Calculated properties

Task: estimate the DFT-r2SCAN result for chlorine substituting for iodine (Cl$_{I}$) in ZrIBr$_2$ (Ama2) (on 1 of 8 sublattice sites) (remark: doubtful: it includes the strain energy of another functional's geometry).
Answer: substitution energy -1.19 eV

Task: estimate the DFT-HSE06 result for Cd$_3$Mg$_2$S$_5$(100) (I$\bar{4}$m2) (8.2 Å thick).
Answer: VBM depth below vacuum 6.77 eV

Q: What does BEEF-vdW give for NiCo$_2$Hf$_3$Si$_3$(11$\bar{2}$0) (P3m1) (3.9 Å thick)?
A: The density of states within about 0.2 eV of the Fermi energy is 0.747 states/eV per atom.

Q: What does DFT-PBEsol give for the neutral francium self-interstitial (Fr$_{i}$) in Y$_2$FrF$_7$ (Cmmm) (30 atoms per supercell)?
A: The net μ$_{spin}$ per cell is 0.926 μ_B and the max. atomic spin moment m$_s$ is 0.082 μ_B.

Task: estimate the DFT-r2SCAN result for Zn$_5$MgNi$_4$Sr$_2$ (Cmmm).
Answer: atomic volume 17.0 Å3/atom

Task: estimate the DFT-HSE06 result for Ni$_3$Pt(010) (C2/m) (7.8 Å thick).
Answer: calculated bandgap 0.00 eV

Task: estimate the OFR2 result for tellurium substituting for phosphorus (Te$_{P}$) (site 4 of 6) in Ga$_7$P$_6$As (Cm) (on 1 of 12 sublattice sites).
Answer: calculated max. energy gap near E$_F$ 1.418 eV and calculated highest occupied to lowest unoccupied eigenvalue gap 0.000 eV

Task: estimate the r2SCAN-L result for lead substituting for aluminum (Pb$_{Al}$) in Al$_2$Ga$_3$InP$_6$ (C222) (on 1 of 4 sublattice sites).
Answer: calculated max. energy gap near E$_F$ 0.663 eV and calculated highest occupied to lowest unoccupied eigenvalue gap 0.000 eV